{"compound": "gas-phase dissociative ionization e⁻ + VO(OiPr) → V(OiPr) + O⁺ + 2 e⁻", "method": "B2GP-PLYP-D3(BJ)//ωB97X-D3(BJ)", "remark": "not checked against measurements", "thermochemical threshold E_th(0 K) [eV]": 20.34}
{"compound": "SiO* + * → O* + Si* on Mo(321), with * a surface site", "method": "harmonic transition-state theory on rev-vdW-DF2", "remark": "this method missed its lab check on barriers; the barrier may be too low, as DFT didn't follow the whole path", "log10 k_f(200 °C) in s⁻¹": 8.7, "log10 k_f(300 °C) in s⁻¹": 9.5, "log10 k_f(400 °C) in s⁻¹": 10.0, "log₁₀(k_−1/s⁻¹), reverse step, per site with θ = 1 for each reacting adsorbate, T = 300 °C": 5.5, "log10 γ at 300 °C, γ = reaction probability per gas-surface collision": 0.0}